Calculated properties

With DFT-r2SCAN, we obtain for ErRhSn (space group P-62m, hexagonal) a resistivity times mean free path along worst axis of 27.0 ×10⁻¹⁶ Ω m².

Calculations on La₂TiPt₃Si₄ (space group P-4m2, tetragonal) with DFT-r2SCAN yield an interband ε2 (0.5 eV) of 31, an interband ε2 (0.75 eV) of 31, an interband ε2 (1 eV) of 30, an interband ε2 (1.25 eV) of 22, an interband ε2 (1.5 eV) of 27 and an interband ε2 (2 eV) of 17.

Calculations on RbAgBrF (space group P-6m2, hexagonal) with r2SCAN+rVV10 yield a nearest neighbours (Ag–F) of 2.40 Å, a nearest neighbours (Ag–Br) of 2.74 Å and a nearest neighbours (Rb–F) of 2.74 Å.

With r2SCAN shifted to the HSE06 gap, we obtain for Cs₃VF₈ (space group P6₃mc, hexagonal) a refractive index at 589 nm (across c) of 1.60 and a refractive index at 589 nm (along c) of 0.13.